{"formula": "NbTi5C6", "sg": "P-3m1", "case": "Mg substituting for Ti (site 1 of 3), 1 in 20", "xc": "SevenNet-0 (machine-learned potential)", "ΔE_sub [eV]": 3.57}
{"formula": "AsGe3LaRh6", "sg": "P-6m2", "case": "substitutional Bi on the Ge site, substituted fraction x = 1/9", "xc": "SCAN+rVV10", "D(E) averaged from about 0.4 eV below to about 0.4 eV above EF [states/eV per atom]": 0.396}